{"compound": "monoclinic N5 Ta1 Y2 Zn2", "space_group": "C2/m", "method": "r2SCAN", "atomic volume [Å³ per atom]": 12.9}
{"compound": "tetragonal MoF₄ (molybdenum tetrafluoride)", "space_group": "I4/mmm", "method": "r²SCAN+U+rVV10", "incompressibility [GPa]": 67}
{"compound": "monoclinic Mo1 Pt2 Ti1", "space_group": "P2₁/m", "method": "r2SCAN", "ρ [g/cc]": 14.48, "energy above the lowest-energy combination of other phases [meV atom⁻¹]": 50, "cohesive energy [eV atom⁻¹]": 6.11, "total density of states (TDOS) at EF [per eV per atom]": 0.40}
{"compound": "monoclinic As6 Ca2 Fe6 Sr1", "space_group": "C2/m", "method": "r²SCAN+DMFT at 600 K with a fixed double counting, paramagnetic", "PM-state E_gap (DMFT) [eV]": 0.0, "largest equal-time local moment ⟨m_z²⟩^(1/2) from dynamical mean-field theory (DMFT) [μ_B]": 2.15, "largest long-lived local moment along one axis in paramagnetic DMFT [μ_B]": 1.21}
{"compound": "monoclinic Gd2 Lu2 Ni1 Sr2 Te5", "space_group": "Cm", "method": "r2SCAN", "remark": "the magnetic order is undecided", "magnetic moment [Bohr magnetons per atom]": 0.00}
{"compound": "Hf2Si", "space_group": "Fddd", "method": "r2SCAN", "G [GPa]": 106, "E [GPa]": 256}
{"compound": "orthorhombic Fe1 H1 Se2", "space_group": "Pca2₁", "method": "r2SCAN", "remark": "the magnetic order is undecided", "maximum local magnetic moment [μ_B]": 0.93, "Js [T]": 0.00, "energy of the lowest non-ferromagnetic order relative to the ferromagnetic state [meV per magnetic atom]": -0.4}
{"compound": "orthorhombic As3 Co2 La1", "space_group": "Pbcm", "method": "PET-OMat, harmonic, on a structure that the potential relaxed and DFT didn't", "lowest Γ-point optical phonon frequency from a machine-learned potential (negative if imaginary) [1/cm]": 55, "highest Γ-point phonon frequency without LO-TO splitting (machine-learning potential) [1/cm]": 270, "lowest cell-doubling zone-boundary phonon frequency (MLIP, imaginary modes shown as negative) [1/cm]": 30, "imaginary soft-mode frequency from an ML potential (most negative value, 0 if none) [1/cm]": 0, "maximum phonon frequency (machine-learning potential) [1/cm]": 270, "first moment of the normalised phonon DOS from a machine-learned potential [1/cm]": 159}
{"compound": "orthorhombic O6 Ru1 Y2 Zn1", "space_group": "P2₁2₁2₁", "method": "r2SCAN", "remark": "the magnetic order is undecided", "maximum local magnetic moment [μ_B]": 0.67, "Js [T]": 0.09, "energy of the lowest non-ferromagnetic order relative to the ferromagnetic state [meV per magnetic atom]": 1}
{"compound": "rhombohedral Ru1 Si1 Ti2", "space_group": "R3̄m", "method": "r2SCAN", "ρ [g/cc]": 6.24, "energy above the lowest-energy combination of other phases [meV atom⁻¹]": 209, "cohesive energy [eV atom⁻¹]": 5.73, "total density of states (TDOS) at EF [per eV per atom]": 0.46}
{"compound": "tetragonal Co2 Fe1 Pd2", "space_group": "I4/mmm", "method": "r2SCAN", "incompressibility [GPa]": 191}
{"compound": "monoclinic Pb1 Rb2 Sn1", "space_group": "C2/c", "system": "(100) slab", "method": "r²SCAN+rVV10", "specific surface energy [J/m^2]": 0.20}
{"compound": "monoclinic B2 Mn4 Si1", "space_group": "C2/m", "method": "r2SCAN", "theoretical E_gap [eV]": 0.00}
{"compound": "monoclinic Bi1 Mn1 Rh1 Se4", "space_group": "C2/m", "method": "r²SCAN+rVV10", "atomic volume [Å³ per atom]": 22.2}
{"compound": "hexagonal LaF₃ (lanthanum trifluoride)", "space_group": "P6₃/mmc", "method": "DD-RSH-CAM with spin-orbit coupling", "theoretical DD-RSH-CAM Eg(min. direct) − Eg(fundamental) [eV]": 0.24}
{"compound": "Al2Se3", "space_group": "C2/m", "system": "no spin", "lab value": "Al2Se3 (wurtzite, P63mc): band gap 3.1 eV (298 K)", "method": "r²SCAN+rVV10", "theoretical direct band gap [eV]": 2.44}